First-principles data

When Fe2PdNi (space group P4/mmm) is calculated with GGA-PBEsol (remark: doubtful), the ⟨vF⟩ is 4.753 10⁵ m/s. When BiI (space group P63/mmc) is calculated with r2SCAN+D3(BJ), the ⟨vF⟩ is 4.652 10⁵ m/s and the relative total energy (C2/m phase taken as zero) is 884.0 meV/atom. We ran MS2 on SnCdSe2 (space group P4/mmm) (remark: doubtful) and found that its ⟨vF⟩ is 6.852 10⁵ m/s. When L12 Pt3Ag (space group Pm-3m) is calculated with GGA-PBEsol (remark: doubtful), the ⟨vF⟩ is 4.041 10⁵ m/s. We ran GGA-PBEsol on BaY2Zr (space group P-6m2) (uniaxially strained by +0.5% along [1-100]) (remark: doubtful) and found that its ⟨vF⟩ is 2.388 10⁵ m/s. We ran revPBE on NiAg2 (space group I4/mmm) and found that its ⟨vF⟩ is 4.154 10⁵ m/s. When Cu2BiCl (space group R3m) is calculated with RPBE (remark: doubtful), the ⟨vF⟩ is 7.179 10⁵ m/s. We ran GGA-PBEsol on B2 AlCo (remark: doubtful) and found that its ⟨vF⟩ is 2.957 10⁵ m/s and its c11 is 303.9 GPa. When CoAl3 (space group Pm-3m) (uniaxially strained by +2.4% along [111]) is calculated with SCAN (remark: doubtful), the ⟨vF⟩ is 5.841 10⁵ m/s. We ran SCAN on ordered In0.5Ga0.5Te (space group P4/mmm) (remark: doubtful) and found that its ⟨vF⟩ is 8.245 10⁵ m/s. We ran PBE+D3(BJ) on AuInSn (space group I4mm) (remark: doubtful) and found that its ⟨vF⟩ is 10.24 10⁵ m/s. We ran optB88-vdW on alpha-Zr (space group P63/mmc) (remark: doubtful) and found that its ⟨vF⟩ is 2.859 10⁵ m/s. When Cu3Sn (space group P-3m1) (pressurized to 2 GPa) is calculated with LDA (remark: doubtful), the ⟨vF⟩ is 9.349 10⁵ m/s. When BaSi (space group Cmcm) is calculated with PBE+D3(BJ)+SOC (remark: doubtful), the ⟨vF⟩ is 2.881 10⁵ m/s. When ZrCrN2 (space group P-6m2) is calculated with GGA-PBE (remark: doubtful), the ⟨vF⟩ is 2.812 10⁵ m/s and the DOS spin polarization near EF is 41.59 %. When InGaNSb (space group R3m) is calculated with GGA-PBEsol (remark: doubtful), the ⟨vF⟩ is 4.461 10⁵ m/s.